A Zn atom (bonded to 4 O; to 5 O without the defect; 3.57 Å from the defect) at an O vacancy with one H 2.6 Å away (charge -1; as H on metal; the missing O was bonded to 2 In and 1 Zn; the metals nearest to the vacant site are Zn at 1.7 Å, In at 1.7 Å, In at 1.9 Å, In at 3.2 Å and Zn at 3.7 Å) in amorphous In-Zn-O with In:Zn = 1:2 was studied in HSE06 on r2SCAN geometries (remark: such values missed their lab check; a learned potential made the glass; metals trap two of the electrons, and in HSE06 such forms are almost never as stable as charge +1), where its quadrupole coupling C_Q of ⁶⁷Zn equals -17.5 MHz.
Within r2SCAN with semicore states, a Zn atom (bonded to 5 O at 1.95 to 2.43 Å) in amorphous In-Ga-Zn oxide (In:Ga:Zn = 2:1:3) (defect-free, quenched sample 7) (remark: such values missed their lab check; a learned potential made the glass) is found to have a quadrupole coupling C_Q of ⁶⁷Zn of -30.9 MHz.
A Zn atom (bonded to 5 O; to 4 O without the defect; 2.71 Å from the defect) at interstitial H (charge +1; as a hydroxyl; nearest metals Ga at 2.4 Å, Zn at 2.5 Å, Zn at 2.5 Å, Zn at 2.7 Å and Zn at 2.7 Å) in amorphous Ga-Zn-O with Ga:Zn = 1:2 was studied in HSE06 on r2SCAN geometries (remark: such values missed their lab check; a learned potential made the glass; includes a lasting rearrangement of the glass; the sign means little, as η is near 1), where its quadrupole coupling C_Q of ⁶⁷Zn equals -12.2 MHz.
A Zn atom (bonded to 4 O at 1.91 to 2.01 Å) in amorphous Ga-Zn-O with Ga:Zn = 1:1 (undefected host, quenched structure no. 7) was studied in LAK on r2SCAN geometries (remark: such values missed their lab check; a learned potential made the glass), where its quadrupole coupling C_Q of ⁶⁷Zn equals 19.2 MHz.